According to r²SCAN ΔSCF on r²SCAN+rVV10 geometries, a Cl atom (in Cl3MoO; bonded to Mo) of reacted MoOCl4 (split into Cl3MoO (on O and Ru) and Cl (on Ru)) on Ru(0001) with one hcp-bound O atom per four top-layer Ru atoms (2×2 periodicity) (coverage 0.99 per nm²) (remark: its lab check passed, but had no case like this; other products may be lower) has a Cl 2p3/2 core-level binding energy relative to E_F (calibrated against one experimental peak) of 197.41 eV.
According to PBEsol ΔSCF on r²SCAN+rVV10 geometries, a surface Cl atom (bonded to Hf of the adsorbate; 2.4 Å above the adsorbate-free surface's top heavy atom) beside reacted Hf(OMe)4 (turned into C4H12Cl2HfO4 (with Cl2 from the slab, on Si)) on Si(100)-(2×1):Cl with Cl–Si–Si–Cl dimers (coverage 0.85 per nm²) (remark: its lab check passed, but had no case like this; other products may be lower) has a Cl 2p3/2 core-level binding energy (CLBE, from the surface's pre-adsorption vacuum level, aligned to one measured peak) of 203.79 eV.
According to r²SCAN ΔSCF on r²SCAN+rVV10 geometries, a Cl atom (in Cl3HHfLaO2; bonded to Hf; one of 2 alike) of the adsorbed product of the step La-O-H* + HfCl4 → La-O-HfCl3* + HCl (earlier: LaCp3 binds at O-H and loses Cp as CpH, then H2O replaces the grafted group's Cp with OH, releasing CpH (twice)) on hydroxylated α-cristobalite SiO2(101) (single silanols, 4.9 OH/nm²) (coverage 0.61 per nm²) (remark: its lab check passed, but had no case like this; the product may have lower forms) has a Cl 2p3/2 core-level binding energy (CLBE, from the surface's pre-adsorption vacuum level, aligned to one measured peak) of 204.54 eV.